Computed values

- SrTi2O5 in Pbam, (111) surface: r2SCAN ionization energy 5.7 eV
- KGd(CO3)2 in C2/c, (11-1) face: r2SCAN ionization energy 5.9 eV
- CaMnO2 in R-3m, (10-14) face: r2SCAN+U ionization energy 3.5 eV
- Sr7Ge2Te3 in C2/m, (10-1) surface: r2SCAN+rVV10 ionization energy 2.6 eV
- Cu9O8(O2) in P-1, (001) face: r2SCAN+U+rVV10 ionization energy 6.7 eV
- Cu2SiO3 in Immm, (100) face: r2SCAN ionization energy 5.3 eV
- Mg2PN3 in P42/mnm, (100) face: r2SCAN ionization energy 4.9 eV
- SrWO4 in I41/amd, (100) face: r2SCAN+rVV10 ionization energy 7.7 eV
- MgCdAs4 in P2221, (110) face: r2SCAN ionization energy 5.0 eV
- NaSrCaSiO4F in Ima2, (010) face: r2SCAN ionization energy 4.6 eV
- Tl3NbS4 in Pnma, (010) face: r2SCAN+rVV10 ionization energy 5.6 eV
- GaGeSe in R-3m, (0001) face: r2SCAN ionization energy 5.2 eV
- Ca2ZnAlO3(PO4) in P21, (101) surface: r2SCAN ionization energy 5.2 eV
- olivine-type CaYGaO4, (121) face: r2SCAN ionization energy 5.9 eV
- Sr2Bi2O7 in Imma, (100) surface: r2SCAN ionization energy 5.9 eV
- SrCa(SO4)2 in P-1, (1-11) face: r2SCAN ionization energy 7.6 eV
- NaCuO2 in C2/m, (100) face: r2SCAN+U+rVV10 ionization energy 5.8 eV
- HfSi2N4 in R-3m, (0001) face: r2SCAN ionization energy 6.5 eV
- MgO in Fm-3m, (100) surface: r2SCAN+rVV10 ionization energy 5.5 eV; vs experiment: ionisation energy = 6.7 eV (rock-salt, (100) face)
- NaAgGaAlO4 in Pc, (010) surface: r2SCAN ionization energy 5.0 eV
- Gd2Si2O7 in P41212, (001) face: r2SCAN ionization energy 5.7 eV
- YRhO3 in Pnma, (112) face: r2SCAN ionization energy 5.1 eV
- SnS2 in P-3c1, (0001) face: r2SCAN+rVV10 ionization energy 7.2 eV; vs experiment: SnS2 (P-3m1): ionisation energy = 6.44 eV (single crystal, 300 K, slight surface contamination, possible band bending, XPS)
- MgF2 in P-3m1, (0001) surface: r2SCAN+rVV10 ionization energy 10.1 eV
- Sr2CuO2(O2) in P-1, (001) surface: r2SCAN+U+rVV10 ionization energy 5.0 eV
- Li2C5O5·2H2O in C2/c, (001) face: r2SCAN+rVV10 ionization energy 6.2 eV
- calciborite (CaB2O4) in Pccn, (010) face: r2SCAN ionization energy 6.7 eV
- Ta2Ru2SnTe in I-42d, (110) face: r2SCAN ionization energy 4.2 eV
- CuMg4O5 in C2/m, (100) face: r2SCAN+U ionization energy 5.5 eV
- Bi2Si3O9 in P63/m, (0001) face: r2SCAN ionization energy 4.8 eV
- K2Ge2O5 in P21/c, (001) face: r2SCAN ionization energy 4.4 eV
- TlSbO2 in C2/c, (010) face: r2SCAN ionization energy 4.8 eV